DFT results

## Pd3Ge (I4/mcm)
DFT (r2SCAN) results
resistivity ρ at 300 K: 40.7 μΩ-cm

## YRu2P2 (I4/mmm)
DFT (PBEsol) results
resistivity ρ at 300 K: 17.7 μΩ-cm

## Ag3 Rh1 (P6₃/mmc)
DFT (PBEsol) results
resistivity ρ at 300 K: 14.6 μΩ-cm

## Sc6Ga2N (Fm-3m)
DFT (r2SCAN) results
resistivity ρ at 300 K: 74.9 μΩ-cm

## Al5 Mo3 (Cmmm)
DFT (PBEsol) results
resistivity ρ at 300 K: 45.1 μΩ-cm

## La1 Mg1 Pd2 Zn1 (I4̄m2)
DFT (r2SCAN) results
resistivity ρ at 300 K: 17.5 μΩ-cm

## Cu1 Te2 Ti6 (P6̄2m)
DFT (PBEsol) results
remark: doubtful
resistivity ρ at 300 K: 56.8 μΩ-cm

## K1 P2 Rh2 (I4/mmm)
DFT (PBEsol) results
resistivity ρ at 300 K: 19.6 μΩ-cm

## Al4 Ba1 Ge2 Si1 (P4/mmm)
DFT (PBEsol) results
resistivity ρ at 300 K: 26.8 μΩ-cm

## Ta3CN2 (Ima2)
DFT (r2SCAN) results
resistivity ρ at 300 K: 32.8 μΩ-cm

## Ag1 Hf4 N2 Sn1 (P6̄m2)
DFT (PBEsol) results
resistivity ρ at 300 K: 26.1 μΩ-cm

## Nb2WMo2 (I4/mmm)
DFT (PBEsol) results
resistivity ρ at 300 K: 5.0 μΩ-cm

## C2 Hf3 N1 (I4/mmm)
DFT (r2SCAN) results
resistivity ρ at 300 K: 12.7 μΩ-cm

## Cu1 Sc3 Si2 Zn3 (P6̄2m)
DFT (r2SCAN) results
resistivity ρ at 300 K: 25.4 μΩ-cm

## Au1 Cu1 Rh1 Sc1 (Pmmm)
DFT (PBEsol) results
resistivity ρ at 300 K: 8.0 μΩ-cm

## Al1 Rh3 (Pm3̄m), same cell size and shape as Rh₃Ga
DFT (PBEsol) results
resistivity ρ at 300 K: 21.1 μΩ-cm

## YAu2 (I4/mmm)
DFT (r2SCAN) results
resistivity ρ at 300 K: 11.1 μΩ-cm

## V6CN2 (P-31m)
DFT (r2SCAN) results
resistivity ρ at 300 K: 31.1 μΩ-cm

## Zr3As (Pm-3n)
DFT (PBEsol) results
remark: doubtful
resistivity ρ at 300 K: 102.4 μΩ-cm

## N2 Ti1 V2 Zr1 (Pm)
DFT (PBEsol) results
resistivity ρ at 300 K: 62.2 μΩ-cm

## Ag1 Al2 Y1 Zn1 (I4mm)
DFT (PBEsol) results
resistivity ρ at 300 K: 14.8 μΩ-cm

## Al1 Mg1 Y1 (Imma), same cell size and shape as CaMgAl
DFT (PBEsol) results
resistivity ρ at 300 K: 37.4 μΩ-cm

## Zr2Ta2Pt (I4/mmm)
DFT (PBEsol) results
resistivity ρ at 300 K: 26.7 μΩ-cm

## Ag1 Cu1 Mg1 Zr1 (F4̄3m), same cell size and shape as MgZrAuAg
DFT (r2SCAN) results
resistivity ρ at 300 K: 23.3 μΩ-cm

## WNi3Ga2 (P4/mmm)
DFT (r2SCAN) results
resistivity ρ at 300 K: 15.0 μΩ-cm

## In1 Li6 Sn1 (P6̄m2)
DFT (PBEsol) results
resistivity ρ at 300 K: 33.6 μΩ-cm

## Cu4 Si2 Ti3 (P6̄2m), same cell size and shape as Ti₃Cu₄Ge₂
DFT (r2SCAN) results
remark: doubtful
resistivity ρ at 300 K: 79.3 μΩ-cm

## C1 N1 Nb1 Ta1 (P31m)
DFT (r2SCAN) results
resistivity ρ at 300 K: 60.3 μΩ-cm

## TiMo2B4 (Immm)
DFT (PBEsol) results
resistivity ρ at 300 K: 11.6 μΩ-cm

## La1 Si1 Zn1 (Imma)
DFT (r2SCAN) results
resistivity ρ at 300 K: 37.9 μΩ-cm

## C1 Ca1 N1 Ni1 (P4/nmm)
DFT (r2SCAN) results
resistivity ρ at 300 K: 46.7 μΩ-cm

## ZrNbMo (Imma)
DFT (r2SCAN) results
resistivity ρ at 300 K: 24.4 μΩ-cm